Simulation summary

## ordered In0.5Ga0.5P(11-20) surface (space group No. 156), 10.0 Å thin film
r2SCAN results
mean distance to the closest neighbouring atom: 2.389 angstrom
extent of the slab's atomic coordinates along the surface normal: 8.625 angstrom
shortest interatomic distance: 2.299 angstrom

## PtNiAl3 (space group P3m1), (11-20) surface, 4.2 Å film
PBE results
mean distance to the closest neighbouring atom: 2.487 angstrom
extent of the slab's atomic coordinates along the surface normal: 2.147 angstrom
shortest interatomic distance: 2.469 angstrom

## LiNbO3-type TaLiO3(11-20) surface, 5.1 Å thin film
LDA results
mean distance to the closest neighbouring atom: 1.852 angstrom
extent of the slab's atomic coordinates along the surface normal: 4.733 angstrom
shortest interatomic distance: 1.799 angstrom

## TaN(10-10) surface (space group No. 194), 7.5 Å thin film
PBEsol results
mean distance to the closest neighbouring atom: 2.157 angstrom
extent of the slab's atomic coordinates along the surface normal: 6.247 angstrom
shortest interatomic distance: 2.106 angstrom